crystal & symmetry & theory & remark & result \\
\hline
Mg$_{5}$Te$_{4}$Se & #156 & HSE06, with r²SCAN's spin-orbit correction & - & calculated photodiode E$_{g}$ 2.45 eV \\
NiPtS2Br2 & R-3m & r²SCAN+rVV10 & without scattering by spins & lattice thermal conductivity along the a axis at 300 K from the Boltzmann transport equation with r2SCAN 41.17 W/(m·K); κ$_{L}$ along b at 300 K (r2SCAN, phonon BTE) 41.17 W/(m·K); phonon thermal conductivity along the c axis at 300 K from r2SCAN Boltzmann transport calculations 0.82 W/(m·K); r2SCAN-BTE orientationally averaged lattice thermal conductivity at 300 K in the isotopically pure limit 28.40 W/(m·K); κ$_{lat}$ along the highest-conductivity axis (T = 300 K, r2SCAN+rVV10) 41.2 W/(m·K) \\
PbTi$_{3}$O$_{7}$ & #11 & HSE06 with independent particles, at long wavelengths & - & HSE06 independent-particle birefringence in the long-wavelength limit 0.099; independent-particle refractive index n(λ → ∞) from the HSE06 band structure 2.16 \\
TiFeSb & F-43m & DFT-r2SCAN & - & volume 18 Å³/atom \\